Computed values

CH3NHCH adsorbed on Co(0001)
functional: rev-vdW-DF2
shortest C–Co bond length between adsorbate and surface: 1.90 Å
shortest N–Co bond length between adsorbate and surface: 2.07 Å
longest intra-adsorbate C-H bond length: 1.15 Å
longest intra-adsorbate C-N bond length: 1.47 Å
N-H bond length of the adsorbed species: 1.02 Å